Li3PtIn3O8 (R-3m)
functional: r2SCAN meta-GGA
average Bader charge of Li: 0.91 e
average Bader charge of Pt: 1.51 e
average Bader charge of In: 1.89 e
average Bader charge of O: -1.24 e

Na$_2$TlHgF$_8$ (P$\bar{1}$)
functional: r2SCAN meta-GGA
average Bader charge of Na: 0.91 e
average Bader charge of Tl: 1.95 e
average Bader charge of Hg: 1.62 e
average Bader charge of F: -0.67 e

Ba$_3$LaScS$_6$ (R$\bar{3}$c)
functional: r2SCAN+rVV10
average Bader charge of Ba: 1.49 e
average Bader charge of La: 1.86 e
average Bader charge of Sc: 1.86 e
average Bader charge of S: -1.36 e

YFe2As2 (I4/mmm)
functional: r2SCAN meta-GGA
average Bader charge of Y: 1.72 e
average Bader charge of Fe: 0.42 e
average Bader charge of As: -1.28 e

Mn$_2$Pt$_4$Cu$_3$ (C2/m)
functional: r2SCAN meta-GGA
average Bader charge of Mn: 1.02 e
average Bader charge of Pt: -0.67 e
average Bader charge of Cu: 0.22 e

Rb$_2$ZnSe$_2$ (Ibam)
functional: r2SCAN+rVV10
average Bader charge of Rb: 0.79 e
average Bader charge of Zn: 0.75 e
average Bader charge of Se: -1.17 e

MgGeBr$_4$ (C2/m)
functional: r2SCAN+rVV10
average Bader charge of Mg: 1.71 e
average Bader charge of Ge: 1.00 e
average Bader charge of Br: -0.68 e

MnSnTeO$_6$ (P$\bar{3}$1c)
functional: r2SCAN+U
average Bader charge of Mn: 1.63 e
average Bader charge of Sn: 2.57 e
average Bader charge of Te: 3.40 e
average Bader charge of O: -1.27 e

Na$_2$MgSn$_2$Se$_6$ (C2/m)
functional: r2SCAN+rVV10
average Bader charge of Na: 0.86 e
average Bader charge of Mg: 1.68 e
average Bader charge of Sn: 1.43 e
average Bader charge of Se: -1.04 e

FePtO2 (R-3m)
functional: r2SCAN+U
average Bader charge of Fe: 1.89 e
average Bader charge of Pt: 0.48 e
average Bader charge of O: -1.18 e

V$_3$Ni$_2$N (P4$_1$32)
functional: r2SCAN meta-GGA
average Bader charge of V: 1.08 e
average Bader charge of Ni: -0.77 e
average Bader charge of N: -1.71 e

Cs$_2$CdH$_2$Br$_6$ (C2/m)
functional: r2SCAN+rVV10
average Bader charge of Cs: 0.86 e
average Bader charge of Cd: 1.06 e
average Bader charge of H: 0.22 e
average Bader charge of Br: -0.54 e